Simulation summary

r2SCAN+rVV10 gives the interface between Sr (001) and antifluorite-type Li2O (111) (remark: this method failed a lab check: a work of adhesion's change between two substrates) an interfacial work of separation of 0.26 J/m², an adhesion work (no more than twice the surface energy of the metal) of 0.26 J/m² and a Young's contact angle of 113 degrees.